First-principles data

| formula | case | functional | remark | longest O-O bond length within the adsorbate [Å] |
|---|---|---|---|---|
| O3 adsorbed on a (111) iridium surface already carrying 1.9 ethylcyclopentadienyl ligands per square nanometer | supercell area of 1.61 nm² | rev-vdW-DF2 | includes a transfer of charge that depends on the cell, and is probably overstated; an adsorbed state may be short-lived; only a state on top of the layer, and a chemisorbed one may have been missed; it may split as it lands | 1.32 |